First-principles data

Calculations on antipolar orthorhombic (Pbca) Hf0.5Zr0.5O2 with Ge on 3.12% of the cation sites and Ti on 3.12% of the cation sites (stress-free, one quasi-random Hf15Zr15GeTiO64 cell) with r2SCAN+rVV10 yield an ECN(Ge) of 5.8, an average bond distance of Ge to its bonded neighbors of 1.952 Å, an ECN(Hf) of 6.8, an average bond distance of Hf to its bonded neighbors of 2.133 Å, an ECN(Zr) of 6.8 and an average bond distance of Zr to its bonded neighbors of 2.144 Å.